Simulation summary

| compound | space group | system | theory | remark | specific surface energy [J m-2] |
|---|---|---|---|---|---|
| CuP2 | P21/c | (001) surface, 3.5 Å film | PBE+D3(BJ) | doubtful: it includes the strain energy of another functional's geometry | 1.3 |